{"formula": "nitrogen dangling bond with two Si neighbours and one Ga neighbour plus an added H atom, near the interface of Si₃N₄ grown on the polar faces of GaN", "case": "1.3 Å into the amorphous Si3N4 from interface 1, the Ga face, (0001), of GaN against Si3N4", "xc": "HSE06 hybrid DFT", "remark": "one site in one model; a lower structure may be missing; not checked against measurements", "energy gained by binding H, relative to interstitial H 1.8 Å into a-Si₃N₄, for EF at the centre of the GaN gap [eV]": -0.17, "binding energy of H referenced to interstitial H (1.8 Å into the amorphous Si₃N₄), Fermi energy at the CBM of GaN, positive = bound [eV]": -0.17}